{"formula": "the insertion of AlH into H3Si-OH", "xc": "MP2 (PySCF, basis: jun-cc-pV(Q+d)Z)", "reaction energy [kJ/mol]": -176.94}